Task: estimate the r²SCAN+rVV10 result for a shorted capacitor of polar (Pca21) Hf0.5Zr0.5O2 (001) between Ir(110) electrodes (8 cation planes thick, ordered alloy, fcc Ir strained to fit the film, abrupt single-domain model, polarization counted from cubic fluorite, polarized from bottom to top, with one O moved from the film's outermost layer into the electrode at the bottom interface, one per 79 Å², neutral cell, planes counted from the interface that the polarization points away from) (remark: not checked against measurements).
Answer: layer-resolved defect-induced band shift vs. EF (cation layer 7) -0.01 eV and layer-resolved defect-induced band shift vs. EF (cation layer 8) 0.00 eV

Task: estimate the ωB97M-V/SMD//B3LYP-D4 result for water-induced Ge–H bond rupture in Ge(GeH3)2(SiH3)–H, a cluster model for SiGe, in aqueous solution (3 additional explicit water molecules, pure water, direct pathway without an adduct) (remark: this method missed its lab check; ωB97M-V's barriers for Ge and SiGe are far above those from measured etch rates).
Answer: ΔG‡ at 25 °C (maximum rise in G from the reactants or any prior minimum) 195.3 kJ/mol and log10 of the per-bond transition state theory rate in s⁻¹ at 25 °C in pure H2O -21.4

Q: What does r²SCAN + Landauer transport give for the asymmetric 48.6° grain boundary (2 -5 0)/(-14 -1 8) (Σ87) in CsCl-type RuAl (remark: this method missed its lab check on pure metals' clean boundaries; a form of nearly equal energy has another resistance)?
A: The Sharvin-corrected specific resistance is 1.64 fΩ m², the mean electron reflectance with the (2 -5 0) grain as the incident side is 68.4 %, the mean electron reflectance with the (-14 -1 8) grain as the incident side is 68.8 % and the ballistic Landauer conductance per unit area is 0.4187 ×10¹⁵ S/m².

Task: estimate the RPBE//r²SCAN+rVV10 result for the reaction N-SiH2(NEt2)* + H → N-SiH2* + HNEt2 (ligand's removal by a hydrogen atom; following N-H* + SiH2(NEt2)2 → N-SiH2(NEt2)* + HNEt2; the grafted Si is bonded to one NH of the surface) on β-Si3N4(0001) surface with 6.0 NH2/nm² and 6.0 NH/nm² (1.50 nm² supercell) (remark: not checked against measurements).
Answer: adsorption energy prior to reaction, negative for binding 0.08 eV and E_rxn (separated products vs. separated reactants) -0.97 eV

Task: estimate the PBEsol result for wurtzite GaN doped with 33.3% Sc on the cation sites ((0001) film, εxx = εyy = +3%, single SQS cell (Ga32Sc16N48), single ferroelectric domain) (remark: not checked against measurements).
Answer: C11 248 GPa, C12 115 GPa, C13 109 GPa, C33 160 GPa and C44 86 GPa

Q: What does r²SCAN+rVV10 give for adsorbed Ag cluster of size n = 6 on W(110) (most stable configuration found, no reaction with the surface) (remark: this method missed its lab check)?
A: The −E_form per atom of the adsorbed cluster, relative to isolated adatoms (positive = stable) is 0.13 eV, the energy cost of splitting off one atom as an isolated adatom is 0.20 eV, the E_form per atom (vs. bulk metal) is -0.13 eV, the Eb = (E_slab + n E_atom − E_cluster/slab)/n is 3.30 eV, the dissociation energy into adsorbed 4-atom and 2-atom clusters is 0.29 eV and the dissociation energy into adsorbed 3-atom and 3-atom clusters is 0.32 eV.

Q: What does PBEsol give for amorphous Ru30Al45O25 (melt-quenched) (remark: its elements have begun to separate, so it may depend on the cell's size; a learned potential made the glass)?
A: The Fermi-level density of states is 0.43 states/(eV atom).

Q: What does r²SCAN+rVV10 give for one Ir adatom on free-standing graphene with a V2(H)4 divacancy, i.e. one H bonded to each of the 4 rim atoms (where the adatom comes to rest) (remark: this method missed its lab check)?
A: The atom-to-midplane distance of the sheet is 0.68 Å.

Q: What does PBEsol ΔSCF on r²SCAN+rVV10 geometries give for a C atom (bonded to O and 2 C) of intact adsorbed hexafluoroacetylacetone (enol) on Al2O3(0001) (α phase, clean surface) (surface coverage 0.73 nm⁻²) (remark: not checked against measurements; at best metastable, as a reacted form is lower; a bond of the surface opens)?
A: The chemical shift in C 1s binding energy against C bonded to O and 2 C in gaseous 1,1,1,5,5,5-hexafluoro-2,4-pentanedione (bonds of 1.31, 1.36 and 1.52 Å to heavy atoms) is -1.90 eV.

Task: estimate the transition-state theory on rev-vdW-DF2//r²SCAN+rVV10 result for tetrakis(dimethylamido)hafnium adsorbed on a full inhibitor layer of CF3COOH (bound by CF3COOH → C2O2F3* + ½ H2; 6.1 per nm²), less one molecule per cell, on bare Cu(111) (1.48 nm² cell, gas at 10 Pa) (remark: not checked against measurements; with estimated vibrations).
Answer: log10 of the equilibrium fractional coverage of the molecular (non-dissociated) precursor state at 250 °C, ignoring its reactions -11.6

Task: estimate the r²SCAN + Landauer transport result for the S_Si substitutional defect at the (110) twin boundary of MnP-type NiSi (solute coverage 1.47 atoms/nm²) (remark: this method missed its lab check on pure metals' clean boundaries; may not be converged).
Answer: excess specific resistance relative to the clean boundary 0.19 fΩ m², Sharvin-corrected specific resistance 1.36 fΩ m², mean probability of electron backscattering at the interface 45.1 % and ballistic Landauer conductance per unit area 0.3326 ×10¹⁵ S/m²

Q: What does PBE0-D3(BJ)//ωB97X-D3(BJ) give for the gas-phase dissociative ionization e⁻ + Ga(OEt) → Ga⁺ + OEt + 2 e⁻ (remark: not checked against measurements; a structure keeps a stray imaginary mode)?
A: The reaction threshold energy from thermochemistry at 0 K is 9.91 eV.

Task: estimate the PBEsol result for the band of the rock of CH3 bonded to Si (mixed with the antisymmetric Si-C stretch of CH3 bonded to Si; the 3rd highest in wavenumber of 3 such; 2 modes per cell) at the reacting site after the step Si-H* + SiMe3(NMe2) → Si-SiMe3* + HNMe2 on Si(110), with one H on each top Si atom (1.3 nm² cell) (remark: the product may have lower forms).
Answer: intensity-weighted average harmonic wavenumber 665 cm⁻¹

Task: estimate the LC-ωPBE-D3(BJ)/SMD//B3LYP-D4 result for Ge–H bond cleavage in the germanium cluster model GeH(GeH3)2-H by OH⁻ in aqueous solution (explicit solvation by 4 extra waters, 1 molar etchant, direct channel, not via an adduct) (remark: this method missed its lab check; no saddle was found, so a constrained structure stands in for it).
Answer: Gibbs free energy of the first transition state (Ge-O bond formation and Ge-H bond cleavage) relative to the separated reactants at 25 °C 123.8 kJ/mol

Task: estimate the r²SCAN+rVV10 result for a shorted capacitor of tetragonal (P4mm) PbTiO3 (001) between Pd(001) electrodes (16 cation planes thick, ending in TiO2 below and PbO above, fcc Pd strained to fit the film, abrupt single-domain model, polarized toward the top interface, at the interface that the polarization points toward) (remark: not checked against measurements).
Answer: density of atomic contacts across the interface between film-side Pb and electrode-side Pd 6.6 per nm², min. contact length (film Pb to electrode Pd) 2.59 Å and mean contact distance between the film's lead and the electrode's palladium atoms 2.59 Å

Q: What does r2SCAN give for an added Al atom (bonded to 1 O at 1.76 Å and 3 N at 1.83 to 2.00 Å; 0.3 Å outside the electrode's outer plane) at Al on Ta's site (0.3 Å outside the electrode's outer plane) in a stack of TaN(001)/amorphous Al2O3/TaN(001) with an excess of 4.8 O atoms nm⁻² (remark: one small model of the interface; the stack has a lower, rebuilt form)?
A: The ground-state QTAIM charge of Al is 2.52 e.